Simulation summary

- ordered Cs2TeSe1.5S0.5 (P1, triclinic): the Wannier-Mott model (on r2SCAN's masses and permittivity) (remark: by the Wannier-Mott model) theoretical binding energy of the exciton associated with the optical gap 0.30 eV
- Ge2Li2Mg5Te8 (P-3m1, trigonal): the Wannier-Mott model (on r2SCAN's masses and permittivity) (remark: by the Wannier-Mott model) theoretical binding energy of the exciton associated with the optical gap 0.03 eV
- Mg3Si2Te6 (P-31c, trigonal): the Wannier-Mott model (on r2SCAN's masses and permittivity) (remark: by the Wannier-Mott model) theoretical binding energy of the exciton associated with the optical gap 0.04 eV
- Cd2O6TeZn (P2_1/c, monoclinic): the Wannier-Mott model (on r2SCAN's masses and permittivity) (remark: by the Wannier-Mott model) theoretical binding energy of the exciton associated with the optical gap 0.14 eV